Calculated properties

- orthorhombic Ag₂Al₂CuIr in F222, orthorhombic: PBEsol ρ_calc 9.161 g/cm^3, mean nearest-neighbour (NN) spacing 2.567 Å, unit-cell parameter a 5.211 Å, unit-cell parameter b 7.709 Å, unit-cell edge length c 9.485 Å, d_avg (Ag site to first-shell neighbours) 2.756 Å